(OH + H)/Si(100)-(2×1) (one pair per dimer, all OH on one side of the row), surface Si atom (bonded to H and 2 Si, and to C of the adsorbate; 1.4 Å below the adsorbate-free surface's top heavy atom) beside reacted butanal (inserted into a surface Si-Si bond), adsorption density 0.85 nm⁻² / PBEsol ΔSCF on r2SCAN+rVV10 geometries (remark: other products may be lower) / Si 2p3/2 BE (vs. E_vac of the adsorbate-free surface, one-point calibration to experiment): 103.97 eV / E_B(Si 2p3/2) − E_B(substrate Si 2p3/2): 0.26 eV
α-cristobalite SiO2(101) slab with single (Q3) silanols at a coverage of 4.9 nm⁻², Si atom (in C3H9O3Si; bonded to 3 C, and to O of the surface) of the adsorbed product of the step O-SiMe3* + O3 → O-SiMe2(CH2-OOOH)* (earlier: SiMe3(NMe2) binds at O-H and loses NMe2 as HNMe2), adsorption density 0.61 nm⁻² / r2SCAN ΔSCF on r2SCAN+rVV10 geometries (remark: its lab check passed, but had no case like this; the product may have lower forms) / Si 2p3/2 BE (vs. E_vac of the adsorbate-free surface, one-point calibration to experiment): 106.71 eV / E_B(Si 2p3/2) − E_B(substrate Si 2p3/2): -1.93 eV / initial-state Si 2p3/2 chemical shift referenced to the substrate signal: -1.57 eV / Si 2p3/2 core-level shift from the substrate line (final-state part only): -0.36 eV